Calculations on ZnO (hexagonal, P63mc) with 6.25% Mo occupancy on the Zn site (2.6×10²¹ cm⁻³) (periodic array of neutral dopants, at the undoped r2SCAN lattice, site symmetry m, no spin-orbit coupling) with r²SCAN (remark: not checked against measurements; another form is close in energy, and other methods may prefer it) yield an average position of the lowest minority-spin Mo d state in the conduction band above E_VBM of 3.79 eV, a bottom of the lowest-lying minority-spin molybdenum d band in the conduction band above the valence-band edge of 3.56 eV, a top of the lowest molybdenum d level, minority spin, in the conduction band, above the valence band edge of 3.97 eV, a fractional occupation of the lowest minority-spin Mo d level in the CB of 0.0 % and a localization on Mo of the lowest minority-spin Mo d level in the CB of 69 %.